Calculated properties

At the scalar-relativistic MP2 level, an isolated neutral S–S atom pair (lowest state found, referenced to the free atoms) (remark: not checked against measurements) shows an interaction energy (0.15 Å apart) of 9260.4 eV, an interaction energy (0.2 Å apart) of 5340.9 eV, an interaction energy (0.25 Å apart) of 3357.1 eV, an interaction energy (0.3 Å apart) of 2279.2 eV, an interaction energy (0.35 Å apart) of 1658.3 eV and an interaction energy (0.4 Å apart) of 1205.0 eV.
At the scalar-relativistic CCSD(T) level, the isolated neutral S–Pb diatomic system (lowest state found, referenced to the free atoms) (remark: not checked against measurements; lacks spin-orbit coupling, which matters here) shows an interaction energy (1 Å apart) of 155.1 eV, an interaction energy (1.1 Å apart) of 101.1 eV, an interaction energy (1.2 Å apart) of 66.48 eV, an interaction energy (1.3 Å apart) of 43.39 eV, an interaction energy (1.4 Å apart) of 27.55 eV and an interaction energy (1.5 Å apart) of 16.59 eV.
At the scalar-relativistic ωB97M-V level, the isolated neutral Na–Sr diatomic system (lowest state found, referenced to the free atoms) (remark: not checked against measurements) shows an interaction energy (0.2 Å apart) of 7998.2 eV, an interaction energy (0.25 Å apart) of 5014.8 eV, an interaction energy (0.3 Å apart) of 3280.8 eV, an interaction energy (0.35 Å apart) of 2236.7 eV, an interaction energy (0.4 Å apart) of 1588.0 eV and an interaction energy (0.45 Å apart) of 1168.6 eV.
At the scalar-relativistic PBE0 level, the isolated neutral Se–Os diatomic system (lowest state found, referenced to the free atoms) (remark: not checked against measurements) shows an interaction energy (0.8 Å apart) of 526.6 eV, an interaction energy (0.9 Å apart) of 323.4 eV and an interaction energy (1 Å apart) of 201.9 eV.
According to scalar-relativistic PBE0, an isolated pair of neutral Co and Sn atoms (lowest electronic state found, relative to the separate atoms) (remark: not checked against measurements) has an interaction energy (1.3 Å apart) of 40.40 eV, an interaction energy (1.4 Å apart) of 25.81 eV, an interaction energy (1.5 Å apart) of 16.29 eV, an interaction energy (1.6 Å apart) of 9.768 eV, an interaction energy (1.8 Å apart) of 2.567 eV and an interaction energy (2 Å apart) of -0.419 eV.
At the scalar-relativistic Hartree-Fock level, the isolated neutral He–Fe diatomic system (lowest state found, referenced to the free atoms) (remark: not checked against measurements) shows an interaction energy (1.2 Å apart) of 6.193 eV, an interaction energy (1.3 Å apart) of 4.373 eV, an interaction energy (1.4 Å apart) of 3.201 eV, an interaction energy (1.5 Å apart) of 2.429 eV, an interaction energy (1.6 Å apart) of 1.901 eV and an interaction energy (1.8 Å apart) of 1.240 eV.
According to scalar-relativistic CCSD(T), the isolated neutral F–Cu diatomic system (lowest state found, referenced to the free atoms) (remark: not checked against measurements) has an interaction energy (1 Å apart) of 29.97 eV, an interaction energy (1.1 Å apart) of 15.35 eV, an interaction energy (1.2 Å apart) of 6.511 eV, an interaction energy (1.3 Å apart) of 1.322 eV, an interaction energy (1.4 Å apart) of -1.599 eV and an interaction energy (1.5 Å apart) of -3.144 eV.
At the scalar-relativistic Hartree-Fock level, the isolated neutral Tc–Pb diatomic system (lowest state found, referenced to the free atoms) (remark: not checked against measurements) shows an interaction energy (0.9 Å apart) of 472.0 eV and an interaction energy (1 Å apart) of 300.5 eV.
At the scalar-relativistic MP2 level, the isolated neutral Ba–Hf diatomic system (lowest state found, referenced to the free atoms) (remark: not checked against measurements) shows an interaction energy (0.4 Å apart) of 8525.0 eV, an interaction energy (0.7 Å apart) of 1311.0 eV, an interaction energy (0.8 Å apart) of 776.2 eV, an interaction energy (0.9 Å apart) of 481.9 eV and an interaction energy (1 Å apart) of 309.0 eV.
At the scalar-relativistic LDA level, an isolated pair of neutral He and Sb atoms (lowest electronic state found, relative to the separate atoms) (remark: not checked against measurements) shows an interaction energy (0.35 Å apart) of 613.5 eV, an interaction energy (0.4 Å apart) of 435.4 eV, an interaction energy (0.45 Å apart) of 318.4 eV, an interaction energy (0.5 Å apart) of 239.3 eV, an interaction energy (0.6 Å apart) of 143.7 eV and an interaction energy (0.7 Å apart) of 89.78 eV.
According to scalar-relativistic LDA, the isolated neutral Ca–Pb diatomic system (lowest state found, referenced to the free atoms) (remark: not checked against measurements; lacks spin-orbit coupling, which matters here) has an interaction energy (1 Å apart) of 189.2 eV, an interaction energy (1.1 Å apart) of 127.0 eV, an interaction energy (1.2 Å apart) of 86.36 eV, an interaction energy (1.3 Å apart) of 58.99 eV, an interaction energy (1.4 Å apart) of 40.32 eV and an interaction energy (1.5 Å apart) of 27.51 eV.
According to scalar-relativistic r2SCAN, an isolated pair of neutral Si and Sr atoms (lowest electronic state found, relative to the separate atoms) (remark: not checked against measurements) has an interaction energy (1.8 Å apart) of 4.477 eV, an interaction energy (2 Å apart) of 1.839 eV, an interaction energy (2.2 Å apart) of 0.156 eV, an interaction energy (2.4 Å apart) of -0.880 eV and an interaction energy (2.6 Å apart) of -1.604 eV.
At the scalar-relativistic LDA level, the isolated neutral F–Cr diatomic system (lowest state found, referenced to the free atoms) (remark: not checked against measurements) shows an interaction energy (1.5 Å apart) of -4.754 eV.
At the scalar-relativistic CCSD(T) level, the isolated neutral Mg–Bi diatomic system (lowest state found, referenced to the free atoms) (remark: not checked against measurements; lacks spin-orbit coupling, which matters here) shows an interaction energy (1 Å apart) of 132.3 eV, an interaction energy (1.1 Å apart) of 86.20 eV, an interaction energy (1.2 Å apart) of 57.56 eV, an interaction energy (1.3 Å apart) of 39.35 eV, an interaction energy (1.4 Å apart) of 27.40 eV and an interaction energy (1.5 Å apart) of 19.22 eV.
At the scalar-relativistic CCSD(T) level, the isolated neutral Fe–Os diatomic system (lowest state found, referenced to the free atoms) (remark: not checked against measurements; lacks spin-orbit coupling, which matters here) shows an interaction energy (1 Å apart) of 134.2 eV, an interaction energy (1.1 Å apart) of 79.14 eV, an interaction energy (1.2 Å apart) of 45.89 eV and an interaction energy (1.3 Å apart) of 26.15 eV.
At the scalar-relativistic Hartree-Fock level, an isolated pair of neutral Ne and Pd atoms (lowest electronic state found, relative to the separate atoms) (remark: not checked against measurements) shows an interaction energy (1.8 Å apart) of 2.281 eV, an interaction energy (2 Å apart) of 1.108 eV, an interaction energy (2.2 Å apart) of 0.588 eV, an interaction energy (2.4 Å apart) of 0.345 eV and an interaction energy (2.6 Å apart) of 0.216 eV.
According to scalar-relativistic MP2, an isolated pair of neutral Mn and Ag atoms (lowest electronic state found, relative to the separate atoms) (remark: not checked against measurements) has an interaction energy (1.3 Å apart) of 35.88 eV, an interaction energy (1.4 Å apart) of 23.98 eV, an interaction energy (1.5 Å apart) of 15.77 eV, an interaction energy (1.6 Å apart) of 9.951 eV, an interaction energy (1.8 Å apart) of 3.516 eV and an interaction energy (2 Å apart) of 0.627 eV.
At the scalar-relativistic ωB97M-V level, the isolated neutral P–In diatomic system (lowest state found, referenced to the free atoms) (remark: not checked against measurements) shows an interaction energy (1.2 Å apart) of 46.95 eV, an interaction energy (1.3 Å apart) of 30.90 eV, an interaction energy (1.4 Å apart) of 20.16 eV, an interaction energy (1.5 Å apart) of 12.85 eV, an interaction energy (1.6 Å apart) of 7.852 eV and an interaction energy (1.8 Å apart) of 2.236 eV.
According to scalar-relativistic MP2, the isolated neutral Cr–Nb diatomic system (lowest state found, referenced to the free atoms) (remark: not checked against measurements) has an interaction energy (0.8 Å apart) of 290.6 eV, an interaction energy (0.9 Å apart) of 163.1 eV, an interaction energy (1 Å apart) of 92.03 eV and an interaction energy (1.1 Å apart) of 50.46 eV.
At the scalar-relativistic r2SCAN level, an isolated pair of neutral S and Ir atoms (lowest electronic state found, relative to the separate atoms) (remark: not checked against measurements; lacks spin-orbit coupling, which matters here) shows an interaction energy (1 Å apart) of 123.9 eV, an interaction energy (1.1 Å apart) of 75.27 eV, an interaction energy (1.2 Å apart) of 44.71 eV, an interaction energy (1.3 Å apart) of 25.48 eV, an interaction energy (1.4 Å apart) of 13.32 eV and an interaction energy (1.5 Å apart) of 5.644 eV.
According to scalar-relativistic Hartree-Fock, the isolated neutral He–Cl diatomic system (lowest state found, referenced to the free atoms) (remark: not checked against measurements) has an interaction energy (0.25 Å apart) of 581.4 eV, an interaction energy (0.3 Å apart) of 414.0 eV, an interaction energy (0.35 Å apart) of 301.0 eV, an interaction energy (0.4 Å apart) of 220.7 eV, an interaction energy (0.45 Å apart) of 162.8 eV and an interaction energy (0.5 Å apart) of 121.0 eV.
According to scalar-relativistic ωB97M-V, the isolated neutral C–W diatomic system (lowest state found, referenced to the free atoms) (remark: not checked against measurements) has an interaction energy (0.2 Å apart) of 7057.5 eV, an interaction energy (0.25 Å apart) of 4297.7 eV, an interaction energy (0.3 Å apart) of 2801.3 eV, an interaction energy (0.35 Å apart) of 1890.9 eV, an interaction energy (0.4 Å apart) of 1307.7 eV and an interaction energy (0.45 Å apart) of 927.8 eV.
According to scalar-relativistic PBE0, the isolated neutral H–Fe diatomic system (lowest state found, referenced to the free atoms) (remark: not checked against measurements) has an interaction energy (0.05 Å apart) of 5224.1 eV, an interaction energy (0.07 Å apart) of 3309.2 eV, an interaction energy (0.1 Å apart) of 1961.2 eV, an interaction energy (0.125 Å apart) of 1385.1 eV, an interaction energy (0.15 Å apart) of 1028.7 eV and an interaction energy (0.2 Å apart) of 618.5 eV.
According to scalar-relativistic PBE0, the isolated neutral Ge–Mo diatomic system (lowest state found, referenced to the free atoms) (remark: not checked against measurements) has an interaction energy (2.2 Å apart) of -1.452 eV.